DFT results

## HfNb5C3N3 in P3m1, neutral C vacancy (site 3 of 3), 48-atom cell
vdW-DF3-opt1 results
density of electronic states g(E) within roughly 0.4 eV on either side of the Fermi level: 0.350 states/eV per atom

## rhombohedral TaS₂ (tantalum(IV) sulfide) in #166
HSE03 results
density of electronic states g(E) within roughly 0.4 eV on either side of the Fermi level: 0.387 states/eV per atom